Relaxed structures from a DFT study of interstitial F at the As core of the perfect 60° dislocation in GaAs (F-43m)

They can include metastable forms and reference structures, such as a clean host or a free molecule. Learned potentials proposed many of the starting structures, and made any amorphous part.

The defect in the dipole's cell (As288FGa288, charge +3), relaxed in r2SCAN:
577
Lattice="18.9511 -19.7375 -0.8986 22.6495 19.7375 0.508 0 0 16.0337" pbc="T T T"
As 24.82 -0.429 -0.212
As 23.017 -3.702 0.023
Ga 18.349 -2.87 0.007
Ga 25.326 -2.866 0.025
Ga 23.187 -6.166 0.147
As 16.106 -3.737 0.103
Ga 11.617 -3.096 0.085
As 20.642 -16.856 0.208
Ga 23.017 -16.011 0.209
As 23.188 -13.547 0.237
As 25.607 -10.26 0.236
Ga 20.933 -9.448 0.222
As 20.879 -6.986 0.164
As 27.959 -6.906 0.214
Ga 16.279 -6.187 0.219
As 30.339 -3.43 0.195
Ga 16.119 -16.044 0.26
As 16.28 -13.591 0.323
Ga 18.581 -12.741 0.262
Ga 25.549 -12.747 0.26
As 18.629 -10.284 0.265
Ga 27.952 -9.421 0.279
Ga 30.303 -5.984 0.278
Ga 14.083 -9.51 0.382
As 14.035 -7.089 0.384
As 11.79 -10.295 0.507
Ga 32.878 -2.74 0.495
Ga 9.488 -6.337 0.595
As 7.174 -7.032 0.707
As 9.453 -3.925 0.704
As 40.435 -0.435 0.66
As 33.506 -0.32 0.738
Ga 35.913 0.439 0.69
As 36.458 2.863 0.834
Ga 5.188 -2.835 0.873
Ga 1.203 0.444 1.048
Ga 32.139 3.966 1.005
Ga 34.444 7.036 0.956
As 5.805 -0.422 1.053
As 8.84 2.826 1.144
As 29.902 3.108 1.149
As 32.131 6.354 1.061
Ga 8.275 0.416 1.17
Ga 27.565 7.079 1.241
Ga 29.821 10.29 1.155
F 11.594 0.509 1.281
Ga 11.344 3.601 1.289
As 11.3 6.104 1.25
Ga 13.658 6.958 1.341
As 13.662 9.47 1.283
As 27.528 9.503 1.253
Ga 22.975 10.285 1.35
Ga 25.336 13.596 1.334
Ga 25.449 3.746 1.423
As 18.406 6.164 1.419
As 25.314 6.192 1.358
Ga 20.713 6.989 1.411
As 20.671 9.451 1.379
Ga 16.008 10.285 1.355
As 23.033 12.745 1.376
As 16.068 12.77 1.357
Ga 18.427 13.561 1.395
As 25.519 16.053 1.415
As 16.254 2.86 1.484
As 23.211 2.864 1.52
Ga 18.563 3.7 1.51
As 18.627 16.026 1.456
Ga 20.999 16.864 1.461
As 14.446 -0.517 1.584
Ga 16.674 0.418 1.702
As 21.362 -0.432 1.777
As 28.27 -0.356 1.786
Ga 23.623 0.425 1.752
As 19.52 -3.709 2.031
Ga 21.799 -2.874 1.996
As 26.605 -3.649 2.073
Ga 14.929 -2.913 2.083
Ga 28.952 -2.768 2.129
Ga 30.268 0.9 2.07
Ga 19.533 -16.02 2.217
Ga 22.04 -12.726 2.241
As 22.096 -10.261 2.23
Ga 24.426 -9.444 2.231
As 17.425 -7.006 2.225
As 24.391 -6.968 2.168
Ga 19.706 -6.166 2.158
Ga 26.719 -6.128 2.194
As 12.698 -3.758 2.227
As 17.2 -16.889 2.253
As 19.712 -13.562 2.26
Ga 15.185 -12.743 2.338
As 29.115 -10.29 2.307
Ga 17.49 -9.456 2.27
As 31.478 -6.877 2.314
Ga 12.854 -6.202 2.346
As 15.212 -10.31 2.368
Ga 10.641 -9.504 2.522
Ga 33.857 -6.118 2.457
As 34.018 -3.635 2.506
As 10.614 -7.095 2.578
Ga 36.453 -2.863 2.565
Ga 6.082 -6.202 2.741
As 36.975 -0.432 2.684
Ga 39.355 0.414 2.671
As 6.18 -3.769 2.845
Ga 8.476 -3.067 2.805
Ga 32.571 0.725 2.783
Ga 12.661 0.433 2.889
Ga 35.459 3.786 2.854
As 35.541 6.207 2.94
As 2.307 -0.411 3.033
As 33.17 3.081 2.98
Ga 4.696 0.442 3.055
As 5.208 2.875 3.104
Ga 30.999 7.122 3.084
As 30.969 9.526 3.138
As 9.097 -0.724 3.16
Ga 7.645 3.652 3.152
Ga 28.765 3.907 3.17
As 7.758 6.136 3.172
As 28.72 6.316 3.229
As 12.623 2.855 3.298
Ga 10.132 6.93 3.257
As 24.114 9.46 3.346
Ga 12.489 10.334 3.269
Ga 26.396 10.309 3.273
As 26.434 12.747 3.32
As 26.6 2.917 3.434
As 14.876 6.136 3.369
As 21.88 6.162 3.42
Ga 17.205 6.975 3.41
Ga 24.16 7.009 3.365
As 17.18 9.452 3.368
Ga 19.509 10.267 3.382
As 19.576 12.734 3.397
Ga 21.904 13.567 3.389
Ga 24.442 16.896 3.432
As 19.76 2.86 3.54
Ga 14.996 3.651 3.452
Ga 22.038 3.705 3.507
As 22.108 16.027 3.454
Ga 20.144 0.411 3.737
Ga 27.044 0.5 3.739
As 17.874 -0.432 3.756
As 24.821 -0.426 3.797
As 23.015 -3.699 4.029
Ga 18.315 -2.871 3.998
Ga 25.324 -2.863 4.033
As 16.072 -3.74 4.117
As 20.647 -16.857 4.212
Ga 23.023 -16.019 4.211
As 23.19 -13.553 4.245
As 25.608 -10.264 4.247
Ga 20.932 -9.445 4.229
As 20.877 -6.983 4.171
As 27.958 -6.908 4.224
Ga 16.267 -6.179 4.221
Ga 23.185 -6.163 4.154
As 30.338 -3.431 4.204
Ga 16.119 -16.046 4.265
As 16.282 -13.594 4.326
Ga 25.552 -12.753 4.272
Ga 18.581 -12.738 4.267
As 18.629 -10.281 4.269
Ga 27.952 -9.423 4.293
As 14 -7.031 4.337
Ga 30.302 -5.986 4.288
Ga 11.697 -2.998 4.344
Ga 14.065 -9.464 4.359
As 11.221 -0.621 4.441
As 11.784 -10.28 4.505
Ga 32.876 -2.741 4.502
Ga 9.483 -6.347 4.619
As 7.172 -7.038 4.724
As 40.446 -0.437 4.662
As 33.503 -0.32 4.744
Ga 35.909 0.439 4.695
As 9.515 -3.961 4.75
As 36.457 2.863 4.84
Ga 5.184 -2.85 4.878
Ga 1.22 0.442 5.042
Ga 32.14 3.97 5.011
Ga 34.444 7.049 4.958
As 5.729 -0.434 5.082
Ga 8.146 0.356 5.12
As 32.132 6.359 5.066
As 8.816 2.764 5.162
As 29.904 3.11 5.156
Ga 27.564 7.079 5.249
Ga 29.82 10.289 5.165
Ga 11.341 3.479 5.312
As 11.309 6.024 5.278
Ga 13.649 6.935 5.35
As 13.656 9.453 5.292
As 27.527 9.501 5.262
Ga 25.336 13.592 5.34
Ga 25.447 3.744 5.431
As 18.396 6.146 5.426
As 25.313 6.191 5.366
Ga 20.703 6.978 5.418
As 20.667 9.443 5.386
Ga 16.002 10.275 5.363
Ga 22.971 10.28 5.357
As 23.032 12.74 5.383
As 16.066 12.763 5.365
Ga 18.425 13.558 5.403
As 25.517 16.046 5.421
As 16.232 2.81 5.493
As 23.208 2.863 5.527
Ga 18.535 3.675 5.516
As 18.628 16.023 5.463
Ga 21.001 16.863 5.465
As 14.398 -0.606 5.555
Ga 16.603 0.338 5.723
As 21.351 -0.433 5.78
As 28.272 -0.355 5.793
Ga 23.614 0.423 5.757
As 19.506 -3.706 6.027
Ga 21.789 -2.875 5.999
As 26.605 -3.648 6.08
Ga 14.966 -2.89 6.15
Ga 28.953 -2.767 6.137
Ga 30.27 0.902 6.079
Ga 19.531 -16.019 6.219
Ga 22.038 -12.724 6.244
As 22.095 -10.26 6.235
Ga 24.424 -9.442 6.237
As 17.419 -7.008 6.225
As 24.39 -6.967 6.174
Ga 19.699 -6.162 6.162
Ga 26.718 -6.127 6.202
As 17.2 -16.891 6.256
As 19.71 -13.561 6.264
Ga 15.182 -12.736 6.331
As 15.203 -10.3 6.344
As 29.116 -10.31 6.314
Ga 17.487 -9.457 6.274
As 31.476 -6.883 6.322
As 12.781 -3.878 6.333
Ga 12.877 -6.284 6.38
Ga 10.638 -9.525 6.536
Ga 33.854 -6.122 6.464
As 34.015 -3.638 6.513
As 10.615 -7.126 6.593
Ga 36.449 -2.865 6.57
As 36.972 -0.434 6.686
Ga 39.351 0.414 6.667
Ga 6.078 -6.204 6.752
Ga 8.476 -3.079 6.798
Ga 32.573 0.726 6.791
As 6.175 -3.771 6.856
Ga 35.46 3.788 6.859
As 35.539 6.211 6.942
As 33.171 3.083 6.985
As 2.282 -0.412 7.051
Ga 4.66 0.444 7.08
As 5.198 2.871 7.118
Ga 30.996 7.112 7.092
As 30.964 9.514 7.147
As 9.088 -0.721 7.159
Ga 7.642 3.627 7.161
Ga 28.763 3.903 7.176
As 7.757 6.118 7.183
As 28.716 6.31 7.236
As 12.662 2.676 7.335
Ga 10.136 6.901 7.26
Ga 12.487 10.324 7.276
Ga 26.393 10.306 7.281
As 26.43 12.744 7.329
As 26.598 2.914 7.441
Ga 14.973 3.634 7.445
As 14.872 6.121 7.375
As 21.877 6.159 7.427
Ga 17.2 6.964 7.415
Ga 24.157 7.006 7.372
As 17.177 9.443 7.375
As 24.111 9.457 7.354
Ga 19.505 10.262 7.389
As 19.573 12.73 7.404
Ga 21.901 13.564 7.395
Ga 24.438 16.892 7.438
Ga 13.199 0.196 7.477
As 19.756 2.855 7.545
Ga 22.034 3.702 7.514
As 22.104 16.024 7.462
Ga 27.043 0.497 7.745
As 17.887 -0.447 7.761
As 24.818 -0.427 7.801
Ga 20.15 0.409 7.751
As 23.013 -3.7 8.032
Ga 18.346 -2.876 8.023
Ga 25.322 -2.864 8.038
As 16.116 -3.772 8.135
As 20.635 -16.855 8.219
Ga 23.01 -16.007 8.215
As 23.183 -13.545 8.25
Ga 20.93 -9.446 8.234
As 20.874 -6.984 8.174
As 27.958 -6.91 8.229
Ga 16.283 -6.209 8.242
Ga 23.183 -6.164 8.16
As 30.339 -3.432 8.211
Ga 16.119 -16.045 8.268
As 16.279 -13.592 8.323
Ga 25.547 -12.75 8.271
Ga 18.58 -12.741 8.273
As 18.626 -10.283 8.274
As 25.606 -10.262 8.251
Ga 27.952 -9.427 8.294
As 14.035 -7.109 8.347
Ga 30.302 -5.987 8.294
Ga 11.661 -3.064 8.345
Ga 14.082 -9.524 8.369
As 11.787 -10.301 8.515
Ga 32.878 -2.741 8.51
As 11.189 -0.689 8.462
Ga 9.474 -6.381 8.625
As 7.161 -7.057 8.732
As 40.418 -0.437 8.668
Ga 35.914 0.439 8.702
As 9.481 -3.997 8.754
As 33.507 -0.32 8.751
As 36.457 2.864 8.846
Ga 5.173 -2.855 8.881
Ga 1.177 0.448 9.043
Ga 32.139 3.963 9.019
Ga 34.443 7.032 8.968
As 5.716 -0.44 9.097
Ga 8.148 0.338 9.13
As 32.129 6.349 9.074
As 8.817 2.747 9.179
As 29.903 3.103 9.163
Ga 29.813 10.272 9.173
Ga 11.353 3.437 9.29
As 11.314 5.994 9.284
Ga 27.56 7.071 9.257
As 13.655 9.445 9.3
As 27.52 9.492 9.27
Ga 25.33 13.587 9.347
Ga 25.447 3.741 9.438
As 18.398 6.148 9.434
As 25.31 6.187 9.373
Ga 13.648 6.925 9.353
Ga 20.705 6.979 9.426
As 20.665 9.443 9.394
Ga 16 10.27 9.369
Ga 22.969 10.279 9.364
As 23.027 12.738 9.391
As 16.063 12.759 9.372
Ga 18.421 13.555 9.409
As 25.508 16.041 9.429
As 16.24 2.825 9.496
As 23.208 2.861 9.533
Ga 18.547 3.682 9.524
As 18.619 16.021 9.469
Ga 20.989 16.861 9.469
As 14.416 -0.55 9.679
Ga 16.666 0.376 9.723
As 21.364 -0.437 9.788
As 28.269 -0.358 9.8
Ga 23.623 0.422 9.766
As 19.529 -3.713 10.045
Ga 21.807 -2.877 10.013
As 26.603 -3.649 10.085
Ga 14.96 -2.934 10.116
Ga 28.951 -2.769 10.143
Ga 30.269 0.895 10.084
Ga 19.528 -16.02 10.23
As 22.091 -10.259 10.243
Ga 24.422 -9.442 10.243
As 17.433 -7.022 10.244
As 24.388 -6.967 10.18
Ga 19.71 -6.169 10.175
Ga 26.716 -6.127 10.206
As 17.195 -16.886 10.267
As 19.707 -13.561 10.274
Ga 15.188 -12.759 10.344
Ga 22.034 -12.724 10.254
As 29.116 -10.307 10.315
Ga 17.494 -9.47 10.288
As 31.477 -6.882 10.328
As 12.803 -3.97 10.276
As 15.217 -10.331 10.36
Ga 12.895 -6.371 10.366
Ga 10.637 -9.547 10.544
Ga 33.855 -6.121 10.471
As 34.017 -3.637 10.522
As 10.613 -7.15 10.599
Ga 36.451 -2.864 10.581
As 36.972 -0.432 10.699
Ga 39.351 0.417 10.687
Ga 6.069 -6.222 10.758
Ga 8.457 -3.13 10.803
Ga 32.573 0.723 10.798
As 6.153 -3.787 10.863
Ga 35.459 3.782 10.869
As 2.238 -0.409 11.044
Ga 4.588 0.464 11.048
As 33.17 3.079 10.995
As 35.54 6.202 10.954
As 5.185 2.88 11.115
Ga 30.994 7.101 11.1
As 9.001 -0.756 11.23
Ga 7.631 3.645 11.157
Ga 28.762 3.896 11.185
As 7.75 6.13 11.183
As 28.714 6.303 11.244
As 30.961 9.501 11.154
Ga 10.131 6.904 11.252
Ga 12.486 10.326 11.28
Ga 26.389 10.299 11.289
As 26.421 12.737 11.337
As 12.657 2.713 11.38
As 26.596 2.91 11.449
As 14.873 6.124 11.384
As 21.878 6.16 11.435
Ga 17.205 6.966 11.424
Ga 24.158 7.004 11.38
As 17.176 9.443 11.383
As 24.108 9.455 11.362
Ga 19.505 10.262 11.397
As 19.569 12.729 11.412
Ga 21.895 13.562 11.402
Ga 24.416 16.891 11.436
Ga 14.999 3.642 11.465
Ga 22.041 3.704 11.521
As 22.089 16.023 11.466
As 19.765 2.859 11.552
Ga 13.317 0.324 11.658
As 17.902 -0.441 11.768
As 24.822 -0.43 11.812
Ga 20.166 0.414 11.754
Ga 27.045 0.495 11.755
As 23.019 -3.702 12.047
Ga 18.358 -2.874 12.027
Ga 25.327 -2.866 12.049
As 16.121 -3.755 12.124
As 20.637 -16.855 12.23
Ga 23.011 -16.012 12.227
Ga 20.932 -9.448 12.247
As 20.879 -6.987 12.19
As 27.957 -6.905 12.233
Ga 16.284 -6.205 12.246
Ga 23.187 -6.166 12.171
As 30.338 -3.43 12.219
Ga 16.119 -16.045 12.284
As 16.279 -13.592 12.345
As 23.184 -13.547 12.259
Ga 18.58 -12.744 12.287
Ga 25.545 -12.747 12.279
As 18.629 -10.287 12.291
As 25.604 -10.259 12.257
Ga 27.949 -9.418 12.294
Ga 30.302 -5.985 12.301
Ga 11.699 -3.348 12.314
As 11.276 -0.95 12.279
Ga 14.09 -9.547 12.379
As 14.049 -7.136 12.354
As 11.789 -10.304 12.528
Ga 32.878 -2.74 12.519
Ga 9.463 -6.428 12.636
As 7.147 -7.078 12.738
As 40.431 -0.435 12.686
Ga 35.911 0.439 12.714
As 9.45 -4.043 12.765
As 33.504 -0.32 12.762
Ga 5.139 -2.853 12.871
As 36.457 2.863 12.858
Ga 32.138 3.961 13.029
Ga 34.443 7.029 12.979
As 5.614 -0.417 13.055
Ga 1.198 0.446 13.072
Ga 7.969 0.396 13.104
As 32.129 6.348 13.085
As 8.785 2.763 13.173
As 29.902 3.104 13.174
Ga 29.806 10.254 13.18
Ga 11.34 3.501 13.318
As 11.302 6.035 13.287
Ga 27.558 7.064 13.265
As 13.656 9.455 13.306
As 27.513 9.483 13.279
Ga 25.447 3.739 13.447
As 18.406 6.159 13.443
As 25.308 6.183 13.382
Ga 13.652 6.938 13.362
Ga 20.712 6.986 13.434
As 20.668 9.447 13.402
Ga 16.003 10.276 13.378
Ga 22.971 10.281 13.373
As 23.023 12.739 13.399
As 16.065 12.764 13.381
Ga 18.424 13.558 13.419
Ga 25.324 13.588 13.353
As 25.483 16.044 13.428
As 16.263 2.844 13.511
As 23.208 2.86 13.543
Ga 18.567 3.696 13.533
As 18.624 16.024 13.481
Ga 20.996 16.864 13.485
As 14.459 -0.489 13.75
Ga 16.713 0.4 13.739
As 21.364 -0.435 13.798
As 28.271 -0.358 13.811
Ga 23.624 0.422 13.775
Ga 21.804 -2.876 14.022
As 19.524 -3.71 14.057
As 26.606 -3.65 14.097
Ga 14.977 -2.91 14.101
Ga 30.269 0.897 14.097
Ga 19.531 -16.021 14.243
As 24.391 -6.968 14.192
Ga 19.708 -6.167 14.185
Ga 26.719 -6.129 14.217
Ga 28.953 -2.769 14.154
As 17.198 -16.888 14.279
As 19.71 -13.563 14.286
Ga 22.038 -12.726 14.265
As 22.095 -10.261 14.254
As 29.112 -10.281 14.318
Ga 17.49 -9.463 14.298
Ga 24.425 -9.443 14.254
As 17.428 -7.013 14.254
As 31.478 -6.876 14.337
As 12.868 -4.034 14.289
Ga 15.186 -12.746 14.363
As 15.21 -10.313 14.392
Ga 12.923 -6.427 14.387
Ga 33.857 -6.118 14.48
As 34.018 -3.635 14.531
Ga 10.637 -9.545 14.558
As 10.623 -7.146 14.612
Ga 36.452 -2.863 14.591
As 36.973 -0.432 14.709
Ga 39.352 0.415 14.698
Ga 6.054 -6.234 14.761
Ga 8.369 -3.125 14.777
As 11.165 -0.877 14.794
Ga 32.573 0.724 14.81
As 6.091 -3.802 14.854
Ga 35.46 3.784 14.88
As 33.17 3.08 15.006
As 35.541 6.205 14.966
As 8.801 -0.709 15.087
As 2.281 -0.408 15.074
Ga 4.657 0.455 15.117
As 5.192 2.882 15.132
Ga 30.994 7.104 15.111
Ga 7.627 3.654 15.17
Ga 28.762 3.899 15.195
As 7.751 6.139 15.191
As 30.961 9.505 15.165
As 28.714 6.306 15.254
Ga 10.121 6.945 15.258
Ga 12.489 10.335 15.289
Ga 26.386 10.295 15.298
As 26.41 12.731 15.344
As 12.662 2.841 15.376
As 14.886 6.157 15.393
As 21.879 6.162 15.445
Ga 17.217 6.985 15.433
Ga 24.159 7.004 15.39
As 17.184 9.458 15.392
As 24.106 9.453 15.372
Ga 19.512 10.271 15.407
As 19.576 12.737 15.422
Ga 21.903 13.568 15.414
As 26.597 2.912 15.459
Ga 15.019 3.684 15.467
Ga 22.044 3.706 15.532
As 22.104 16.028 15.481
Ga 24.436 16.895 15.461
As 19.767 2.863 15.565
Ga 13.104 0.433 15.656
As 17.908 -0.433 15.789
Ga 20.171 0.418 15.766
Ga 27.044 0.496 15.764
